## PbV2O6 (space group Pmma)
MACE-MPA-0 (machine-learned potential) results
lowest optical-branch frequency at the BZ center (negative for an imaginary mode): -370.8 1/cm

## MnSc2Mg2 (space group #139)
PBEsol results
lowest optical-branch frequency at the BZ center (negative for an imaginary mode): 119.0 1/cm

## ZrMgNa2SeS3 (space group #6)
PBEsol results
lowest optical-branch frequency at the BZ center (negative for an imaginary mode): 72.76 1/cm

## SnCd3Pb2S6 (space group #156)
PET-OMAD-S (machine-learned potential) results
lowest optical-branch frequency at the BZ center (negative for an imaginary mode): 34.59 1/cm

## PbBiSe2F (space group P4/nmm)
SevenNet-l3i5 (machine-learned potential) results
lowest optical-branch frequency at the BZ center (negative for an imaginary mode): 19.91 1/cm

## ZnLiCsTe2 (space group #119)
PET-OMAD-S (machine-learned potential) results
lowest optical-branch frequency at the BZ center (negative for an imaginary mode): 54.42 1/cm

## Ga2Al6Mn (space group #189)
PBEsol results
lowest optical-branch frequency at the BZ center (negative for an imaginary mode): 83.37 1/cm

## Fe6Ga2Al (space group C2/m)
MACE-MPA-0 (machine-learned potential) results
lowest optical-branch frequency at the BZ center (negative for an imaginary mode): 35.93 1/cm